Calculated properties

monoclinic SnHfBr6 (C2/m) by SCAN (remark: doubtful) → hole effective mass (harmonic mean over directions) 0.449 m_0